| formula | case | method | remark | result |
|---|---|---|---|---|
| elementary step Ir(CH₂CHCH₂)₃* → Ir(CH₂CHCH₂)₂(CH₂CCH₂)* + H* on CO-covered Ir(111) with 5.6 preadsorbed CO per nm² | 1.61 nm² surface supercell | optB88-vdW//rev-vdW-DF2 | the same calculation in rev-vdW-DF2 missed its lab check on clean surfaces' barriers; the barrier may be too low, as DFT didn't follow the whole path | intrinsic activation energy of the surface step, from the adsorbed reactant 0.67 eV |
| reaction Ru(Me-amd)2(CO)2* → Ru(CH3NC(CH3)NCH2)(Me-amd)(CO)2* + H* on Ru(0001) | Me-amd: N,N'-dimethylacetamidinate | rev-vdW-DF2 | this method missed its lab check | intrinsic activation energy of the surface step, from the adsorbed reactant 0.41 eV; E_TS relative to the gas-phase reactant -4.31 eV |
| the reaction N2O* → NO* + N* on Rh(111) precovered with 2.5 Me-amd per nm² | 1.57 nm² cell, Me-amd: N,N'-dimethylacetamidinate | RPBE//rev-vdW-DF2 | the reactant is unbound in this method, so this means little | intrinsic activation energy of the surface step, from the adsorbed reactant 0.35 eV |
| cyclo[CH(SiI₃)CHCHCHCH]* + * → cyclo[CH(SiI₂)CHCHCHCH]* + I* on Ni/Si-terminated NiSi(010), Miller indices referred to axes with b < a < c | - | RPBE//rev-vdW-DF2 | - | intrinsic activation energy of the surface step, from the adsorbed reactant 0.63 eV; E_TS relative to the gas-phase reactant -0.03 eV |
| (CH₃)₃CN* release from Mo((CH₃)₃CN)2(N(CH₃)₂)2* to form Mo((CH₃)₃CN)(N(CH₃)₂)2* on Mo(110) bearing a coadsorbed Si layer of 11.4 atoms per nm² | 1.75 nm² surface supercell | RPBE//rev-vdW-DF2 | the surface itself rearranges; the reactant is unbound in this method, so this means little | intrinsic activation energy of the surface step, from the adsorbed reactant 0.93 eV |
| reaction Ru(EtCp)2* → Ru(cyclo[C(CHCH3)CHCHCHCH])(EtCp)* + H* on Al-terminated RuAl(100) precovered with 1.9 CH3CH(CH2)CH3 per nm² | 1.61 nm² surface supercell | optB88-vdW//rev-vdW-DF2 | the same calculation in rev-vdW-DF2 missed its lab check on clean surfaces' barriers | intrinsic activation energy of the surface step, from the adsorbed reactant 1.34 eV; change in apparent activation energy relative to the clean surface, both measured from the gas phase -0.46 eV |
| the reaction Al(CH3)(Cp)* → Al(CH3)* + (Cp)* on Al/Cu-terminated θ-CuAl2(101) | - | rev-vdW-DF2 | this method missed its lab check | intrinsic activation energy of the surface step, from the adsorbed reactant 0.20 eV |
| cleavage of fluorine from surface-bound CH₃F, with CH₃ and F both staying adsorbed, on NiAl(100) terminated by aluminum | - | optB88-vdW//rev-vdW-DF2 | the same calculation in rev-vdW-DF2 missed its lab check; a structure isn't fully relaxed; the program warned about an electronic state | intrinsic activation energy of the surface step, from the adsorbed reactant 0.21 eV; E_TS relative to the gas-phase reactant -0.23 eV |